According to r2SCAN, brownmillerite-type dicalcium aluminate has a calculated band gap of 4.34 eV.